When BiSb3Se4Cl4 in Cm is calculated with rVV10, the density is 4.860 g/cm³, the mean distance to the nearest neighbour is 2.805 Å, the lattice constant a is 12.06 Å, the lattice constant b is 8.200 Å, the lattice constant c is 9.300 Å and the β of the conventional cell is 129.9 °.
When Ba2OHI in C2/m is calculated with OFR2, the electron effective mass is 1.32 electron masses.
When Rb2WClBr5 in I4mm is calculated with mBEEF, the calculated band gap is 0.00 eV.
We ran DFT (r2SCAN) on a neutral Pt-on-Al antisite in PtPd2Al in Fmmm (32-atom cell) and found that its density of states within about 0.4 eV of the Fermi level is 0.695 states/eV per atom.
When the Au_Pd defect in SrMg4Pd2 in P42/mnm (1 in every 8 substituted) is calculated with DFT-PBEsol, the density of states within about 0.4 eV of the Fermi level is 0.422 states/eV per atom.
When SnPtGe in F-43m is calculated with DFT-PBEsol, the lowest optical phonon at the zone centre (negative if imaginary) is 137.4 cm⁻¹.
We ran DFT-PBEsol on the Cu_Au defect in LaYAuSi3 in Fmmm (1 in every 4 substituted) and found that its substitution energy is 0.47 eV.
We ran DFT-PBEsol on CsLiTeBr6 in P312 and found that its static dielectric constant is 8.6.
We ran hybrid DFT (HSE06) on the Sb_Ta defect in Ta4N5 in I4/m (1 in every 16 substituted) (remark: doubtful: it includes the strain energy of another functional's geometry) and found that its substitution energy is 6.88 eV.
When K2MgZrSeS3 in Pm is calculated with DFT (r2SCAN), the bulk modulus is 48 GPa.
When TiTaIr2Co4 in Pmm2 is calculated with DFT-PBEsol, the lattice constant a is 3.657 Å, the lattice constant b is 3.671 Å, the lattice constant c is 7.370 Å, the density is 14.25 g/cm³, the mean distance to the nearest neighbour is 2.557 Å and the mean distance from Ta to its 12 nearest neighbours is 2.582 Å.
When the (110) surface of TiMnIrGe in F-43m (6.3 Å film) is calculated with PBEsol+DMFT, the calculated band gap is 0.00 eV.
When the (010) surface of Mg4La2NiAu in Amm2 (11.0 Å film) is calculated with hybrid DFT (HSE06), the calculated band gap is 0.00 eV.
When the neutral Li_i defect in TlNiGaF6 in P312 (27-atom supercell, referenced to the pure elements) is calculated with WC (remark: doubtful: it includes the strain energy of another functional's geometry), the formation energy is -1.69 eV.
When a (100)-oriented film of Zr2Ge (~10 Å thick, outermost Zr replaced by Sc) is calculated with DFT-PBEsol, the density of states within about 0.2 eV of the Fermi level is 1.097 states/eV per atom.
We ran DFT (r2SCAN) on a (001)-oriented surface of IrBiO4 in P21/c (7.3 Å thick film) and found that its density of states within about 0.2 eV of the Fermi level is 0.583 states/eV per atom.
When a (110)-oriented surface of TaNb2W3 in P4/mmm (9.1 Å thick film) is calculated with r2SCAN+SOC, the surface energy is 2.94 J/m².
When HfO2 in P42/nmc is calculated with hybrid DFT (HSE06), the lattice constant a is 3.576 Å and the lattice constant c is 5.185 Å.
When a (10-10)-oriented surface of YCuIn in P-62m (19.3 Å thick film) is calculated with hybrid DFT (HSE06) (remark: doubtful), the density of states within about 0.2 eV of the Fermi level is 0.478 states/eV per atom.
We ran DFT (r2SCAN) on a (110)-oriented surface of Mn2IrAl in F-43m (4.1 Å thick film) and found that its work function is 4.19 eV.
We ran PET-MAD-S 1.6 (machine-learned potential) on Cd2HgS2Te in Imm2 and found that its lowest optical phonon at the zone centre (negative if imaginary) is 27.39 cm⁻¹.
When the neutral V_O defect (site 3 of 3) in BaSrAl4O8 in Imm2 (28-atom supercell, referenced to the pure elements) is calculated with hybrid DFT (HSE06) (remark: doubtful: it includes the strain energy of another functional's geometry), the formation energy is 6.28 eV.
When the Si_C defect (next to 3 Ta and 3 V) in TiTa2VC3 in R3m (1 in every 12 substituted) is calculated with DFT (r2SCAN), the substitution energy is 2.07 eV.
When the Zr_Ta defect in TaNbNi2Al4 in Cm (1 in every 4 substituted) is calculated with r2SCAN+SOC, the density of states within about 0.4 eV of the Fermi level is 0.610 states/eV per atom.